DFT results

Calculations on Sc4IrZn (space group F-43m) with r2SCAN meta-GGA yield an imaginary part of the interband dielectric function at 0.5 eV of 60, an imaginary part of the interband dielectric function at 0.75 eV of 40, an imaginary part of the interband dielectric function at 1 eV of 40, an imaginary part of the interband dielectric function at 1.25 eV of 28, an imaginary part of the interband dielectric function at 1.5 eV of 21 and an imaginary part of the interband dielectric function at 2 eV of 28.
With r2SCAN meta-GGA, we obtain for Ti2NiSb (space group P21/m) an imaginary part of the interband dielectric function at 3 eV of 16 and an imaginary part of the interband dielectric function at 5 eV of 9.1.
Calculations on Ba2Au15Sn2 (space group R-3m) with r2SCAN meta-GGA yield an imaginary part of the interband dielectric function at 0.5 eV of 103, an imaginary part of the interband dielectric function at 0.75 eV of 59, an imaginary part of the interband dielectric function at 1 eV of 43, an imaginary part of the interband dielectric function at 1.25 eV of 27, an imaginary part of the interband dielectric function at 1.5 eV of 19 and an imaginary part of the interband dielectric function at 2 eV of 12.
Calculations on RhIr2Zn (space group C2/m) with r2SCAN meta-GGA yield an imaginary part of the interband dielectric function at 3 eV of 17 and an imaginary part of the interband dielectric function at 5 eV of 6.5.
Calculations on Ca3Ir2As3 (space group Cmcm) with r2SCAN meta-GGA yield an imaginary part of the interband dielectric function at 3 eV of 7.6 and an imaginary part of the interband dielectric function at 5 eV of 7.4.
With r²SCAN+rVV10, we obtain for BaCuBiSb (space group P4/nmm) an imaginary part of the interband dielectric function at 3 eV of 12 and an imaginary part of the interband dielectric function at 5 eV of 6.0.
Calculations on Ba2GaAl4Ge3 (space group P-4m2) with r2SCAN meta-GGA yield an imaginary part of the interband dielectric function at 0.5 eV of 38, an imaginary part of the interband dielectric function at 0.75 eV of 29, an imaginary part of the interband dielectric function at 1 eV of 22, an imaginary part of the interband dielectric function at 1.25 eV of 20, an imaginary part of the interband dielectric function at 1.5 eV of 18 and an imaginary part of the interband dielectric function at 2 eV of 23.
Calculations on Zr5AgPb3 (space group P6_3/mcm) with r2SCAN meta-GGA yield an imaginary part of the interband dielectric function at 0.5 eV of 43, an imaginary part of the interband dielectric function at 0.75 eV of 25, an imaginary part of the interband dielectric function at 1 eV of 26, an imaginary part of the interband dielectric function at 1.25 eV of 26, an imaginary part of the interband dielectric function at 1.5 eV of 22 and an imaginary part of the interband dielectric function at 2 eV of 18.